Hg3I3Sb (space group Pm) by mTASK → computed minimum direct band gap 0.795 eV
ScAuO2 (space group R-3m), +3% biaxial strain in the (0001) plane by SCAN+rVV10 → computed minimum direct band gap 2.104 eV
Hf2S4Se2Zr (space group Cm) by HSE06+D3(BJ) → computed minimum direct band gap 2.132 eV
CdSeTe4Zn4 (space group R3m), -1.2% biaxial strain in the (10-10) plane by HISS → computed minimum direct band gap 1.595 eV, E(ε) − E(0) 2.488 meV atom⁻¹, mean biaxial stress (tension positive) -1.175 GPa